Zr3SeS (#63)
functional: DFT-LDA
remark: doubtful: it includes the strain energy of another functional's geometry
energy of mixing from Zr3Se2 and Zr3S2 in the I4/mmm structure: 18.18 meV/atom

ordered Zr3Se0.5S1.5 (#38)
functional: r2SCAN+rVV10
energy of mixing from Zr3Se2 and Zr3S2 in the I4/mmm structure: 12.37 meV/atom